{"formula": "CaPt2(10-10)", "sg": "P63/mmc", "case": "4.6 Å film", "xc": "HSE06", "remark": "doubtful", "vacuum work function [eV]": 3.17}